{"compound": "VSr₂S₄", "space_group": "#139", "method": "r2SCAN", "DOS near EF (about ±0.2 eV) [states/eV per atom]": 0.345, "spin polarization near the Fermi level [%]": 84.35, "largest local magnetic moment (spin contribution) [μB]": 1.121}
{"compound": "TaNbAl6", "space_group": "Cmmm", "method": "PBEsol", "bulk elastic modulus [GPa]": 136}